Computed values

DFT-PBEsol run on one Ru adatom on Ru(0001) with substitutional Co at x = 0.25 in the first atomic layer (remark: the added element's arrangement is assumed) finished: d_TS(ad–Ru), shortest, lowest-barrier hop = 2.28 angstrom, saddle-point height over the outermost atom of the clean surface, lowest-energy hopping path = 1.71 angstrom, Bader charge in the transition state (TS) of the easiest hop = -0.07 e, abs(μ_spin) on the adatom (Hirshfeld, easiest-hop saddle) = 0.62 μB